Computed values

ωB97M-V//ωB97X-D3(BJ) gives gaseous NiF2 (name: nickel difluoride) a proportion of Ni 3d character in the extra electron's orbital in the optimised anion structure of 90 %, a proportion of F 2p character in the extra electron's orbital in the optimised anion structure of 9 % and a root-mean-square (RMS) radius of the orbital occupied by the extra electron in the geometry-optimized anion of 0.9 Å.